Computed values

a mean-field microkinetic model on rev-vdW-DF2 (worse than guessing on published processes) run on thermal ALD of Ru on Ru(0001) from Ru(PhEt)(chd), then O2, then NH3, doses: 10 Pa for 2 s then 100 Pa for 10 s then 100 Pa for 10 s, with 5 s purges, PhEt: ethylbenzene, chd: 1,3-cyclohexadiene (remark: this model missed its lab check; the model has no sink for the precursor's carbon, so any that stays limits growth; self-limited growth, with solid RuO2 favoured; may be a numerical spike) finished: net areal density of Ru atoms added per cycle at 200 °C = 1.5 atoms/nm²